First-principles data

Calculations on a freestanding sheet of Sn₂Pt₂Se₇S with PBEsol yield an energy of mixing from SnPtS4 and SnPtSe4 as such sheets of 5.804 meV/atom.